## YAu₂Si₂ (space group I4/mmm)
r2SCAN+SOC results
energy of formation: -0.6 eV/atom